{"compound": "InAuSb", "space_group": "P3m1", "method": "HSEsol", "density of electronic states g(E) within roughly 0.2 eV on either side of the Fermi level [states/eV per atom]": 0.466, "average band velocity magnitude at E_F [10⁵ m/s]": 11.06}